Calculated properties

Within r2SCAN+rVV10, a gain peak (mostly the antisymmetric deformation of CH3 bonded to C) in the infrared difference spectrum (after less before, reacting groups only, field normal to the surface, 20 cm-1 line width) of the step Si-H* + Si(nPr)Cl3 → Si-Si(nPr)Cl2* + HCl on dimerized Si(100) slab (2×1 reconstruction, one terminal H per dimer atom) (slab model with a cell area of 1.2 nm²) (remark: not checked against measurements; this method's intensities are noisy on Si and Ge, and weak ones by twofold or more; the product may have lower forms) is found to have a height-matched single-line IR intensity gained per simulation cell of 4.5 km/mol.